Simulation summary

Ba3SrBi4O10 (Pmc2_1) was studied in GGA-PBEsol, where its formation energy from the elements equals -2.01 eV per atom.
Within GGA-PBEsol, Pt-site Al (AlPt) in BaSrPt (F-43m) (1 in every 8 substituted) (remark: doubtful: the moment doesn't fit the electron count, so bands are partly filled on this k-mesh) is found to have a net spin magnetization integrated over the cell of 1.745 μB and a maximum site-projected spin moment of 0.193 μB.
NiCu2Al (I-4m2) was studied in r2SCAN+rVV10, where its electronic density of states near the Fermi level (within about 0.2 eV) equals 0.414 states/eV per atom and its average Fermi velocity equals 6.771 10⁵ m/s.
Within HSE, a FeCo2(110) slab (C2/m) (t_film = 10.2 Å) is found to have a work function φ of 3.99 eV.
S-site Br (BrS) in HfTaSSe3 (P3m1) (1 in every 4 substituted) was studied in optB88-vdW (remark: doubtful: it includes the strain energy of another functional's geometry), where its substitutional energy equals -0.24 eV.
Within WC, Sn substituting for In in La2ScInO6 (P21/c) (1 in 4) (remark: doubtful: it includes the strain energy of another functional's geometry) is found to have a substitutional energy of 1.45 eV.
Within WC, N substituting for O (3-fold site) in Hf3TiO8 (P-43m) (1 in 16) (remark: doubtful: it includes the strain energy of another functional's geometry) is found to have a substitutional energy of 5.02 eV.
A neutral Cu-on-Al antisite defect (CuAl) in Ni3CuAl4 (Im-3m) (32-atom simulation cell, with respect to the elemental phases) was studied in r²SCAN, where its defect formation energy equals 0.97 eV.
Within HSE, a (100) film of Zr2PdH2 (about 8 Å thick, with F for the outermost H) is found to have a work function φ of 3.52 eV.
SnGeSe3 (P21/c) was studied in HSE, where its calculated maximum bandgap in the neighbourhood of the Fermi energy equals 1.484 eV and its calculated E_gap (HOMO-LUMO) equals 1.484 eV.
A neutral Cu interstitial in Pb4SnS5 (C2/m) (30-atom cell, from the pure elements) was studied in HSE (remark: doubtful: it includes the strain energy of another functional's geometry), where its defect formation energy equals 1.52 eV.
C substituting for Zn in ZnTe (F-43m) (1 in 16) was studied in r²SCAN, where its lattice constant a equals 6.080 Å, its average of the 4 shortest interatomic distances from the doping site equals 2.454 Å and its ΔV/V (per-atom volumes) equals -1.625 %.